First-principles data

According to MACE-MPA-0 (machine-learned potential), the (11-20) surface of Al2O3 [R3m] (9.1 Å film) has a surface energy of 1.38 J/m². As measured, Al2O3 (phase not stated) has a mean surface energy of 0.905 J/m² (face).